Simulation summary

When the (0001) surface of trigonal Te (space group P3121) (4.0 Å film) is calculated with DFT-PBEsol, the distance between the top and bottom atomic planes of the slab is 1.572 Å. When Te(I) in Mg2AsI (space group P3m1, No. 156) (ε_biaxial = -0.75%, strain plane (0001) in the ordered-cell basis, Te doping level 25%) is calculated with DFT (r2SCAN), the theoretical largest spacing between adjacent energy levels near the Fermi level is 1.779 eV and the theoretical energy gap between occupied and unoccupied states is 0.000 eV. We ran DFT (r2SCAN) on a (11-20)-oriented Si5C surface (space group P3m1, No. 156) (thickness t = 5.4 Å) and found that its electron work function is 5.0 eV. We ran PET-OMAD-S (machine-learned potential) on N substituting for C (next to 4 V and 2 Zr) in ZrVC2 (space group P4/mmm) (1 in 16) and found that its energy of substitution is -2.0 eV. When neutral v(Sb) (site 2 of 2) in a sheet of GeSb2Se4 (periodic cell with 28 atoms) is calculated with rev-vdW-DF2 (remark: doubtful), the electron work function is 5.9 eV. When neutral v(Ir) in RhIrO4 (space group Cmmm, No. 65) (supercell size: 24 atoms, reference: pure elements) is calculated with DFT (r2SCAN) (remark: doubtful: it includes the strain energy of another functional's geometry), the E_form is 5.4 eV. We ran DFT-PBEsol on a (001)-oriented γ-TaNO surface (thickness t = 19.2 Å) and found that its CBM depth below vacuum is 4.4 eV. When neutral v(O) (next to 2 Ge and 1 Sn) in SnGe2SiO8 (space group Cmmm, No. 65) (periodic cell with 24 atoms) is calculated with DFT (r2SCAN), the theoretical largest spacing between adjacent energy levels near the Fermi level is 2.549 eV and the theoretical energy gap between occupied and unoccupied states is 2.549 eV. In experiments on Si3N4 (amorphous), the band gap is 5.0 eV (approximate value). When beta-silicon nitride is calculated with HSE06@PBE, the theoretical VBM–CBM gap is 5.7 eV. We ran PET-OMat-S (machine-learned potential) on Zn substituting for Ga in AlGa2As3 (space group Imm2) (1 in 10) and found that its energy of substitution is 0.4 eV. When a sheet of Hf4P2Se3SCl2 is calculated with DFT-PBE (remark: doubtful: it includes the strain energy of another functional's geometry), the ΔE_mix vs. isostructural 2D Hf2PS2Cl and 2D Hf2PSe2Cl is 2.456 meV/atom. We ran DFT-PBE on a (001)-oriented ε-FeSi-type nickel monosilicide surface (thickness t = 4.5 Å) and found that its average nearest-neighbor distance ⟨dNN⟩ is 2.300 Å, its distance between the top and bottom atomic planes of the slab is 2.856 Å and its minimum distance between any two atoms is 2.283 Å. When a (100)-oriented ordered W0.5Mo0.5N surface (space group Imm2, No. 44) (thickness t = 8.6 Å) is calculated with r2SCAN+rVV10, the average DOS within approximately ±0.2 eV of the Fermi level is 0.513 states/eV per atom. We ran r2SCAN+SOC on the (010) surface of W3GeSi5 (space group Fmm2) (6.8 Å film) and found that its average DOS within approximately ±0.2 eV of the Fermi level is 0.608 states/eV per atom. We ran PET-OMat-S (machine-learned potential) on Ni(Ir) (site 2 of 2) in PaIr3 (space group P4/mmm, No. 123) (+2.4% biaxial strain in the (001) plane, 1/24 doping) and found that its energy of substitution is 0.6 eV. When a sheet of MoSSe (space group P6_3mc, No. 186) (1-layer-thick film) is calculated with DFT (LDA), the theoretical lowest direct band-gap energy E_dir is 1.711 eV. We ran DFT (LDA) on YScAl2N4 (space group P2/m, No. 10) and found that its cell parameter a is 5.286 Å, its length of lattice vector b is 3.095 Å and its lattice parameter c is 5.361 Å. We ran PW91 on a sheet of ordered Mg0.5Cd0.5Cl2 and found that its E_vac − E_VBM is 7.9 eV. When Te(I) in potassium tetrafluoroiodate (space group Fmmm, No. 69) (1/4 substitution) is calculated with AM05 (remark: doubtful: it includes the strain energy of another functional's geometry), the energy of substitution is -1.1 eV. When neutral v(N) (site 3 of 4) in Sc5InN6 (space group P2/m, No. 10) (supercell size: 24 atoms, reference: pure elements) is calculated with DFT-PBE, the E_form is 3.7 eV. When a (11-20)-oriented BaAgAs surface (space group P6_3/mmc, No. 194) (thickness t = 11.4 Å) is calculated with DFT (r2SCAN), the E_vac − E_VBM is 3.5 eV. Experiment gives Fe (phase not stated) a mean surface energy of 2.08 J/m² (at melting point). When the (0001) surface of hcp Fe (space group P63/mmc) (9.6 Å film) is calculated with DFT-PBEsol (remark: doubtful), the specific surface energy is 3.3 J/m². We ran DFT-PBEsol on Al3P2As (space group Imm2) and found that its theoretical VBM–CBM gap is 1.3 eV. We ran DFT-PBE on a (110)-oriented rock-salt scandium nitride surface (thickness t = 9.6 Å) and found that its CBM depth below vacuum is 2.9 eV.